Computed values

Compound & Symmetry & System & Functional & Remark & Result \\
\hline
wurtzite beryllium oxide & P6$_3$mc & vacancy-assisted diffusion of substitutional Cl on O sites, path: the lowest for long-range travel within one plane, charge +1 & DFT-PBEsol & not checked against measurements & migration energy ΔE$_m$ 4.75 eV \\
MoO$_2$I(a) → MoOI(a) + O(a) on the Mo(111) facet & - & - & r2SCAN+rVV10//rev-vdW-DF2 & this method puts whole depositions too far uphill; a pose with a barely broken bond is lower & reaction energy E$_{rxn}$, non-interacting separate adsorbates 0.14 eV \\
the gas-phase protolysis In(CH3)(OH)2 + H2O → In(OH)3 + CH4 & - & - & PBE0-D3(BJ)//ωB97X-D3(BJ) & - & heat of reaction ΔH at 298 K -26.4 kJ/mol \\
gaseous SnH(OH)2 & - & name: hydridodihydroxotin & G0W0@ωB97X-D3(BJ)//ωB97X-D3(BJ) & not checked against measurements & binding energy of occupied level 13 counted down from the HOMO, degenerate levels counted once 17.8 eV; binding energy of occupied level 14 counted down from the HOMO, degenerate levels counted once 30.0 eV; binding energy of occupied level 15 counted down from the HOMO, degenerate levels counted once 30.4 eV \\
α-cristobalite SiO2(101) with 4.9 single silanols per nm² & - & band of the antisymmetric Hf-Cl stretch of Cl bonded to Hf (one mode per cell) at the reacting site after the step Mg-O-H* + HfCl4 → Mg-O-HfCl3* + HCl (earlier: MgCp2 binds at O-H and loses Cp as CpH, then H2O replaces the grafted group's Cp with OH, releasing CpH), 1.6 nm² cell & rev-vdW-DF2 & not checked against measurements; the product may have lower forms; less sure, as it couples to atoms that were held & IR intensity per cell with the field normal to the surface 38 km/mol \\
dissociation of adsorbed AlH(CH$_3$)$_2$ into adsorbed AlH(CH$_3$) and CH$_3$ on mixed Al/Co-terminated CoAl(110) precovered with 14.3 aluminum atoms per nm² & - & 0.91 nm² cell & harmonic transition-state theory on rev-vdW-DF2 & this method missed its lab check on clean surfaces' barriers & 300 °C reverse rate constant per site at unit coverages, log10(k/s⁻¹) 7.9; log10 of the reaction probability per incident gas molecule at 300 °C 0.0 \\
2×1-reconstructed (100) face of silicon with one hydrogen atom chemisorbed on every dimer atom & - & band of the bend of CH bonded to two C (the 6th highest in wavenumber of 7 such; one mode per cell) at the reacting site after the step Si-H* + CoCp2 → Si-C5H5* + CoH(C5H5), 1.2 nm² cell & DFT-PBEsol & not checked against measurements; the product may have lower forms & IR intensity per cell with the field normal to the surface 44 km/mol \\
near-interfacial V_O in an amorphous La$_2$O$_3$/SiO$_2$ bilayer, both layers amorphous & - & 1.2 Å into the amorphous SiO2 from interface 1, total charge 0, reaction: Si-Si + HF → Si-F + H-Si & HISS & one path at one site in one model; may include a change elsewhere in the stack; the products have a lower arrangement; not checked against measurements & final-state energy relative to the isolated neutral site and gas-phase HF -1.79 eV \\
clean β-Si$_3$N$_4$(0001) surface & - & C atom (in C2H5; bonded to 3 H and C; one of 2 alike) of reacted GaEt3 (split into C2H5Ga (on N) and 2 × C2H5 (on Si)), coverage 0.67 per nm² & r2SCAN+rVV10 & the surface is metastable, as it has a lower form; other products may be lower & bond distance R(C–H) 1.09 Å; C-C bond distance 1.53 Å; z − z(top heavy atom of the adsorbate-free surface) 2.6 Å \\
F-covered amorphous Al$_2$O$_3$ (7.2 F atoms/nm²) & - & ligand transfer F* + SiBr4 → Br* + SiFBr3, which hands Br to a top Al atom (originally bonded to 2 O and 2 F), 1.11 nm² cell & transition-state theory on r2SCAN+rVV10 & this method missed its lab check on barriers; one patch of a glass that a learned potential made; the surface is metastable, as it has a lower form & log10 of the rate of passing over the activation barrier in s⁻¹ per available site, gas reactant at 1 Torr, 150 °C -1.4; log10 of the rate of passing over the activation barrier in s⁻¹ per available site, gas reactant at 1 Torr, 250 °C -1.1; log10 of the rate of passing over the activation barrier in s⁻¹ per available site, gas reactant at 1 Torr, 350 °C -0.8; log10 of the first-order rate constant in s⁻¹ for reaction of the adsorbed reactant at 150 °C 3.4; log10 of the first-order rate constant in s⁻¹ for reaction of the adsorbed reactant at 250 °C 5.1; log10 of the first-order rate constant in s⁻¹ for reaction of the adsorbed reactant at 350 °C 6.2 \\
niobium boride Nb$_3$B$_4$ & Immm & - & LAK & not checked against measurements & total Fermi surface area, summed over both spins 28.7 Å⁻²; v$_F$ (Fermi-surface average) 7.35 ×10⁵ m/s; density of states at the Fermi level 0.271 states/(eV atom) \\
Si$_{0.5}$Ge$_{0.5}$(100)-(2×1) with one F per dimer atom & - & etch step F(g) → F (on its neighbour Si), with the surface's Si-Si parted (the first reaction of F• near the Ge-Si back bond of (*Ge)(*Si)(*SiF)GeF), near the site: one Si atom starts bonded to Si at 2.34, Si at 2.37, Si at 2.37, Ge at 2.40 Å, 1.22 nm² cell & r2SCAN+rVV10 & this method missed its lab check on barriers; a barrierless path may exist; a lower path may exist; another bond may react more easily; one random arrangement of the alloy; semilocal DFT tends to lower or remove radicals' barriers; the etchant has already bound at the start; the saddle may be that of another motion & barrier height measured from the initial state of the reaction path 0.60 eV; ΔE$_{TS}$ (relative to the separated reactants) -2.69 eV \\
an adlayer of HCOO on Rh(100) & - & 1.16 nm² cell & rev-vdW-DF2 & - & φ (coverage 5.2 nm⁻²) 4.29 eV; Bader net charge per adsorbed species (mean) at 5.2/nm² -0.52 e; φ (coverage 6.9 nm⁻²) 4.01 eV; Bader net charge per adsorbed species (mean) at 6.9/nm² -0.49 e; φ (coverage 7.7 nm⁻²) 5.50 eV; Bader net charge per adsorbed species (mean) at 7.7/nm² -0.46 e \\
O vacancy with 2 added H atoms near the amorphous ZrO$_2$/amorphous Al$_2$O$_3$ interface & - & 0.1 Å into the amorphous Al2O3 from interface 1 & HISS & one site in one model; not checked against measurements & E$_b$ relative to 2 free H atoms (positive if bound), at fixed charge q = +1 4.90 eV; E$_b$ relative to 2 free H atoms (positive if bound), at fixed charge q = 0 5.49 eV; E$_b$ relative to 2 free H atoms (positive if bound), at fixed charge q = -1 5.56 eV; E$_b$ relative to 2 free H atoms (positive if bound), at fixed charge q = -2 5.60 eV; passivation energy gain relative to 2 free H atoms (positive = bound), for the Fermi level at E$_C$ in a-ZrO$_2$ 5.56 eV \\
TaSi$_2$ (tantalum disilicide) & P6$_2$22 & interstitial O ($\mathrm{O_{i}}$) diffusion, in the fastest direction, within the (001) plane & RPBE + harmonic transition-state theory on rescaled r2SCAN geometries and vibrations & not checked against measurements; reaching this path from the most stable site may cost more & log₁₀[D(100 °C)/(m² s⁻¹)] -12.5; log₁₀[D(400 °C)/(m² s⁻¹)] -9.8; log₁₀[D(800 °C)/(m² s⁻¹)] -8.6; diffusion E$_a$ (local Arrhenius slope, 400 °C) 0.44 eV; log10 D$_0$ (D$_0$ in m²/s, T = 400 °C) -6.5 \\
Ga$_2$O$_3$ with an amorphous structure & - & one triplet O2 molecule & transition-state theory on r2SCAN on r2SCAN+rVV10 geometries & not checked against measurements; a learned potential made the glass; the search can miss sites where the gas takes an electron or reacts; uncertain by an order of magnitude or more; a real film may be far more permeable; in some cells the gas only turns or shifts at the saddle, or the gas is partly an ion, which semilocal DFT favours, or some of the gas's spin passes to the glass, or the barrier is only a lower bound for its path, or a lower path may be missing & log10 permeability in mol/(m s Pa) at 25 °C (dilute-gas limit, median of 5 cells) -74.4; log10 permeability in mol/(m s Pa) at 200 °C (dilute-gas limit, median of 5 cells) -52.8; log10 permeability in mol/(m s Pa) at 400 °C (dilute-gas limit, median of 5 cells) -41.8 \\
a shorted capacitor of polar (Pca21) Hf0.5Zr0.5O2 (001) between Ti-ended TiN(111) electrodes & - & 8 cation planes thick, ordered alloy, rock-salt TiN strained to fit the film, single domain, polarization counted from cubic fluorite, with Al in place of all the outermost cations and 1/2 O removed for each outermost cation at its top interface, at the bottom electrode & LDA on r2SCAN+rVV10 geometries & the same calculation in r2SCAN+rVV10 missed its lab check; an interface reacted; includes any change in the interface's bonding & ΔΦ$_B$ for electrons (P away from electrode − P toward electrode) 0.44 eV \\
SiH$_3$SiH$_2$SiH$_2$ adsorbed on Si-terminated NbSi$_2$(10$\bar{1}$2) precovered with 5.2 I per nm² & - & 1.53 nm² cell & rev-vdW-DF2 & this method missed its lab check on clean surfaces; the layer rearranges into a higher form than its reference, and a lower one may exist; an adsorbed state may be short-lived & change in adsorption energy relative to the clean surface (positive = weaker binding) 0.93 eV \\
CH$_2$CHCHC* on Co(0001) & - & - & rev-vdW-DF2 & - & minimum adsorbate–surface C–Co distance 1.85 Å; maximum C-C bond length within the adsorbate 1.46 Å; longest C–H bond in the adsorbed species 1.11 Å \\
amorphous InGaZnO4 with 6.9 OH per nm² & - & band of the umbrella of CH3 bonded to Si (2 modes per cell) at the reacting site before the step O-H* + O-SiMe2(NMe2)* → (O)2SiMe2* + HNMe2 (earlier: SiMe2(NMe2)2 binds at O-H and loses NMe2 as HNMe2), 1.2 nm² cell & r2SCAN+rVV10 & such values missed their lab check in r2SCAN+rVV10; one small patch, and a learned potential made the glass & harmonic frequency ω of the band's lowest-frequency mode 1263 cm-1; maximum harmonic wavenumber among the band's modes 1270 cm-1; ω$_{harm}$ for an E-field along the surface normal 1263 cm-1; harmonic frequency ω as probed by a surface-parallel IR field 1270 cm-1 \\
HfZrO4 & Pc & Sc on Hf's site next to a vacancy of O, on the O site with 2 Hf + 2 Zr neighbours at a mean 2.19 Å, net spin 0 μB at charge -1 and 1 μB at charge -2 & DFT-HSE06 & the pair isn't bound at some charges; from an extrapolated curve; such values missed their lab check & Franck–Condon shift d$_{FC}$ in charge state -2, from the geometry of charge state -1 0.69 eV; Huang-Rhys parameter for charge state -2, from the relaxed geometry of charge state -1 16 \\
intralayer B interstitial in free-standing monolayer 1T-SnS$_2$ & - & - & rev-vdW-DF2 & depends on the cell's size; a carrier spreads over the cell; such values missed their lab check & (0/1+) donor level above the valence band 1.06 eV; (0/1+) donor level below the conduction band 0.43 eV; ε(+1/0) vs. vacuum -5.89 eV \\
step in which adsorbed Ir(CH$_2$CHCH$_2$)(CO)$_3$ and adsorbed O react to give adsorbed Ir(CH$_2$CHCH)(CO)$_3$ and adsorbed OH on Ir(100) & - & - & r2SCAN+rVV10//rev-vdW-DF2 & the same calculation in rev-vdW-DF2 missed its lab check & E$_a$ relative to separately adsorbed reactants 1.36 eV \\
dissociation of adsorbed CH$_3$OH to adsorbed CH$_3$ and OH on the Ru(0001) surface with CH$_2$CHCHCH$_2$ preadsorbed at a coverage of 2.0 nm⁻² & - & 1.02 nm² cell & harmonic transition-state theory on RPBE//rev-vdW-DF2 & a structure isn't fully relaxed; a lower path, on which other bonds change too, may exist & 300 °C reverse rate constant per site at unit coverages, log10(k/s⁻¹) 0.9; log10 of the reactive sticking probability at 300 °C, assuming no blocking by the layer -12.7 \\